Simulation summary

When the (11-20) surface of YSc2N (R-3m) (4.9 Å film) is calculated with r²SCAN, the surface energy is 1.36 J/m2.

We ran GGA-PBEsol on Sn4AuPd6Cu (10-10) (P-3m1) (3.9 Å thick film) and found that its surface energy is 1.15 J/m2.

When the (110) surface of PtSi2 (Pnnm) (12.3 Å film) is calculated with WC (remark: doubtful: it includes the strain energy of another functional's geometry), the surface energy is 1.38 J/m2.

We ran PET-OMat-S (machine-learned potential) on the (100) surface of LaRu2GeP (I4mm) (8.3 Å film) and found that its surface energy is 1.56 J/m2.

We ran r2SCAN+SOC on IrZrP (10-10) (P-62m) (22.1 Å thick film) (remark: doubtful: it includes the strain energy of another functional's geometry) and found that its surface energy is 2.09 J/m2.

When TbLiSe2 (11-20) (R-3m) (6.0 Å thick film) is calculated with r²SCAN, the surface energy is 0.76 J/m2.

When Pd2Nb (110) (I4/mmm) (4.7 Å thick film) is calculated with HSE06 (remark: doubtful: it includes the strain energy of another functional's geometry), the surface energy is 1.85 J/m2.

When monoclinic zirconium(IV) oxide (110) (7.3 Å thick film) is calculated with r2SCAN+D3(BJ)-ATM, the surface energy is 1.57 J/m2. Experimentally, ZrO2 (monoclinic, P21/c) has a mean surface energy of 3.4 J/m² (surface enthalpy, anhydrous surface, averaged over facets, calorimetry on nanoparticles).

We ran HISS on the (11-20) surface of Co3Cu (R-3m) (3.7 Å film) (remark: doubtful: it includes the strain energy of another functional's geometry) and found that its surface energy is 1.60 J/m2.

We ran PET-OMAD-S (machine-learned potential) on In2AuPd (110) (P4/mmm) (4.7 Å thick film) and found that its surface energy is 0.61 J/m2.

We ran GGA-PBEsol on wolframite-type scandium orthoniobate (110) (7.3 Å thick film) and found that its surface energy is 1.31 J/m2.

We ran r2SCAN+SOC on CuNb2Si2 (100) (Immm) (12.8 Å thick film) (remark: doubtful: it includes the strain energy of another functional's geometry) and found that its surface energy is 2.48 J/m2.

When Mo3Ti2 (100) (C2/m) (19.0 Å thick film) is calculated with WC (remark: doubtful: it includes the strain energy of another functional's geometry), the surface energy is 2.47 J/m2.

We ran MEAM (force field) on FeMn3 (0001) (P63/mmc) (11.7 Å thick film) and found that its surface energy is 1.50 J/m2.

We ran LDA on ordered Ba0.5Sr0.5Au2 (11-20) (P6/mmm) (9.5 Å thick film) (remark: doubtful: it includes the strain energy of another functional's geometry) and found that its surface energy is 0.88 J/m2.

When ordered Mg0.4Cd0.2Zn0.4Se (100) (I-4m2) (8.2 Å thick film) is calculated with PET-OMat-S (machine-learned potential), the surface energy is 0.34 J/m2.